Computed values

C4Br4S3 (space group P-1), on the lattice of C4Cl4S3 | rVV10 (remark: doubtful) | hole mass (harmonic mean over directions): 2.546 m_e
KPH (space group P1) | BEEF-vdW | hole mass (harmonic mean over directions): 2.301 m_e
Ca4ZnTe5 (calcium zinc telluride) (space group R-3m) | r2SCAN | hole mass (harmonic mean over directions): 0.382 m_e
BiOI (bismuthyl iodide), isolated sheet, +0.75% biaxial strain in its plane | LDA | hole mass (harmonic mean over directions): 0.469 m_e | energy relative to the unstrained cell: 1.056 meV/atom | mean in-plane stress, positive in tension: 0.935 N/m
Cs4Au2AsP (space group Amm2), -2.4% uniaxial strain along [100], other dimensions held | TASK | hole mass (harmonic mean over directions): 1.164 m_e
As2S2Se (space group R-3m), +1.5% biaxial strain in the (0001) plane | SOGGA | hole mass (harmonic mean over directions): 0.596 m_e
rhombohedral Se (space group R-3), at 4.5 GPa | PBEsol+D3+SOC (remark: doubtful) | hole mass (harmonic mean over directions): 1.858 m_e [expt.: Se (trigonal, P3121) at ambient pressure: hole mass 1.4 m_e (density-of-states)]
rock-salt NaF (space group Fm-3m), +1.6% biaxial strain in the (001) plane, other dimensions held | TASK | hole mass (harmonic mean over directions): 3.781 m_e
CdHfSi2O7 (space group C2) | optB86b-vdW | hole mass (harmonic mean over directions): 2.222 m_e | median energy of the optical transitions: 10.33 eV
Cs2InF5 (cesium indium fluoride) (space group P4/mmm) | r2SCAN (remark: doubtful) | hole mass (harmonic mean over directions): 5.630 m_e
CS2 (carbon disulphide) (space group P42/mnm) | r2SCAN+D3(BJ) (remark: doubtful) | hole mass (harmonic mean over directions): 0.961 m_e
beta-cristobalite silicon dioxide (space group I-42d), -2.4% biaxial strain in the (100) plane | SCAN+rVV10 | hole mass (harmonic mean over directions): 5.151 m_e | energy relative to the unstrained cell: 6.074 meV/atom | mean in-plane stress, positive in tension: -2.488 GPa
W4S7Te (space group P3m1) | rVV10 (remark: doubtful: the gap is so narrow that the bands may be inverted) | hole mass (harmonic mean over directions): 1.017 m_e
GaO (gallium monoxide) (space group P41212) | HLE17 (remark: doubtful) | hole mass (harmonic mean over directions): 7.958 m_e
KAuH3 (potassium gold hydride) (space group I4/mmm) | PBEsol | hole mass (harmonic mean over directions): 0.185 m_e | shear modulus (Hill average): 15.27 GPa | Young's modulus (Hill average): 37.16 GPa | elastic constant C11: 41.25 GPa | elastic constant C12: 9.63 GPa
Pb4SnSTe4 (space group I4/mmm) | rSCAN | hole mass (harmonic mean over directions): 0.111 m_e
Rb2KAu3Bi2 (space group R-3m) | WC | hole mass (harmonic mean over directions): 0.401 m_e
C4H12Br4FeP (space group F-43m), at 1 GPa | HSE06+D3 | hole mass (harmonic mean over directions): 1.016 m_e | largest spin moment on one atom: 3.940 μB
AgZnAsO4 (space group I-4) | OFR2 (remark: doubtful) | hole mass (harmonic mean over directions): 2.084 m_e
Zn6SnS3Se4 (space group Cm) | PBEsol | hole mass (harmonic mean over directions): 0.611 m_e
SnCdS2 (tin cadmium sulfide) (space group P-3m1) | MVS | hole mass (harmonic mean over directions): 0.523 m_e
C16H4F10N4 (space group P-1), at 2 GPa | r2SCAN+D3(BJ) (remark: doubtful) | hole mass (harmonic mean over directions): 2.202 m_e
Ca2TiSnO6 (calcium titanium tin oxide) (space group Fm-3m) | r2SCAN+rVV10 (remark: doubtful) | hole mass (harmonic mean over directions): 1.106 m_e
NaLi2MoO4 (space group P-42c) | r2SCAN | hole mass (harmonic mean over directions): 2.568 m_e | largest spin moment on one atom: 0.715 μB | median energy of the optical transitions: 7.514 eV | energy relative to the I-42m order: 28.16 meV/atom
WTeO6 (space group Cmmm), +1.6% biaxial strain in the (100) plane, other dimensions held | r2SCAN (remark: doubtful) | hole mass (harmonic mean over directions): 1.682 m_e
HfGeO4 (hafnium germanate) (space group Cmmm) | r2SCAN | hole mass (harmonic mean over directions): 1.659 m_e
Ba3SrGe2O8 (space group Amm2) | BEEF-vdW | hole mass (harmonic mean over directions): 2.318 m_e
C16H8N2 (space group P-1), at 3 GPa | r2SCAN+D3(BJ) | hole mass (harmonic mean over directions): 1.837 m_e
Sr3Sb2O8 (space group R-3m), -1% biaxial strain in the (0001) plane | r2SCAN (remark: doubtful) | hole mass (harmonic mean over directions): 2.282 m_e
SnPbSSe (space group Pm) | rev-vdW-DF2 | hole mass (harmonic mean over directions): 0.390 m_e
CaAu2GeS2Se2 (space group C2), +2.4% biaxial strain in the (100) plane | rev-vdW-DF2 | hole mass (harmonic mean over directions): 0.626 m_e | energy relative to the unstrained cell: 3.395 meV/atom | mean in-plane stress, positive in tension: 0.956 GPa
BaCu2TiS4 (barium copper titanium sulfide) (space group I222), at 3 GPa | LDA | hole mass (harmonic mean over directions): 0.367 m_e